monoclinic KLuW₂O₈ by r²SCAN => ε_elec from r2SCAN 4.15
Ba3GeO5 (P4/ncc) by r²SCAN => ε_elec from r2SCAN 3.65
Ga4Al2O9 (C2/m) by r²SCAN => ε_elec from r2SCAN 3.48
HgCd4Ga2Se8 (P2) by r²SCAN => ε_elec from r2SCAN 7.05
Ga₂Se₃ (#169) by r²SCAN => ε_elec from r2SCAN 6.73; vs measured: Ga2Se3 (phase not stated): electronic permittivity = 8.9
Ag₂CuTaTe₄ (#111) by r²SCAN => ε_elec from r2SCAN 6.99
Ga₄SbAs₃ (#215) by r²SCAN => ε_elec from r2SCAN 13.00
As₂TeSe₂ (#14) by r²SCAN => ε_elec from r2SCAN 9.18
SrTeO₄ (#60) by r²SCAN => ε_elec from r2SCAN 3.12
Ba₃Sc₄O₉ (#166) by r²SCAN => ε_elec from r2SCAN 4.33
MgBeSe₂ (#122) by r²SCAN => ε_elec from r2SCAN 4.94
Mg₂HgZn₂Se₅ (#5) by r²SCAN => ε_elec from r2SCAN 5.94